Simulation summary

Calculations on Si on Hf's site next to interstitial N in monoclinic HfO2 [P21/c] (charge +2, spin 1/2, about C1 symmetry, nucleus: N with 2 O at 1.30 to 1.32 Å and 1 Si at 1.78 Å, part of the defect and with the most spin) with PBEsol on HSE06 geometries yield a ¹⁴N isotropic hyperfine coupling constant of 21.9 MHz, a ¹⁴N anisotropic hyperfine constant b (A∥ = a + 2b) of 32.4 MHz, a ¹⁴N nuclear quadrupole coupling constant of 4.87 MHz and a Voronoi spin population of the atom of 0.517 electrons. Calculations on a Mg–C defect pair (MgAl–CN) in w-AlN (charge +1, spin 1/2, about C1 symmetry, nucleus: N with 1 C at 1.59 Å and 3 Al at 1.83 to 1.99 Å, 1.59 Å from the atom with the most spin) with DD-PBE0 on HSE06 geometries (remark: this charge is never the stable one) yield a ¹⁴N isotropic hyperfine coupling constant of 1.92 MHz, a ¹⁴N anisotropic hyperfine constant b (A∥ = a + 2b) of 5.07 MHz, a ¹⁴N nuclear quadrupole coupling constant of 4.34 MHz and a Voronoi spin population of the atom of 0.083 electrons.